Mn adatom on W(211) by transition-state theory on r2SCAN+rVV10 with PBEsol's prefactor (remark: this method missed its lab check on barriers; the slab's magnetism may be an artefact; the prefactor is assumed, and may be tenfold off) => rate per path of exchange with a surface atom (25 °C) 6.1e-28 s⁻¹, rate per path of exchange with a surface atom (100 °C) 5.9e-20 s⁻¹, rate per path of exchange with a surface atom (250 °C) 7.6e-11 s⁻¹, rate per path of exchange with a surface atom (400 °C) 8.6e-06 s⁻¹
a single Cu adatom on Al(111) with Mg in a quarter of its top layer by transition-state theory on r2SCAN+rVV10 (remark: not checked against measurements; the added element's arrangement is assumed; the prefactor is assumed, and may be tenfold off) => rate per path of exchange with a surface atom (25 °C) 8.9e+06 s⁻¹, rate per path of exchange with a surface atom (100 °C) 1.2e+08 s⁻¹, rate per path of exchange with a surface atom (250 °C) 2.3e+09 s⁻¹, rate per path of exchange with a surface atom (400 °C) 1.2e+10 s⁻¹
one Al adatom on the Au(111) surface biaxially compressed by 3% by transition-state theory on r2SCAN+rVV10 (remark: not checked against measurements; the prefactor is assumed, and may be tenfold off) => rate per path of exchange with a surface atom (25 °C) 3.2e+07 s⁻¹, rate per path of exchange with a surface atom (100 °C) 3.3e+08 s⁻¹, rate per path of exchange with a surface atom (250 °C) 4.8e+09 s⁻¹, rate per path of exchange with a surface atom (400 °C) 2.1e+10 s⁻¹
one W adatom on the Cu(110) surface biaxially compressed by 3% by transition-state theory on r2SCAN+rVV10 (remark: not checked against measurements; the adatom is metastable, as it's lower once it enters or rearranges the surface; the adatom is partly embedded, or the surface buckles under it; the prefactor is assumed, and may be tenfold off) => rate per path of exchange with a surface atom (25 °C) 2.7e+10 s⁻¹, rate per path of exchange with a surface atom (100 °C) 8.1e+10 s⁻¹, rate per path of exchange with a surface atom (250 °C) 2.8e+11 s⁻¹
a single Co adatom on Mo(110) with Ge in a quarter of its top layer by transition-state theory on PBEsol with r2SCAN+rVV10's prefactor (remark: not checked against measurements; the added element's arrangement is assumed; the prefactor is assumed, and may be tenfold off) => rate per path of exchange with a surface atom (25 °C) 3.9e+06 s⁻¹, rate per path of exchange with a surface atom (100 °C) 5.9e+07 s⁻¹, rate per path of exchange with a surface atom (250 °C) 1.3e+09 s⁻¹, rate per path of exchange with a surface atom (400 °C) 7.1e+09 s⁻¹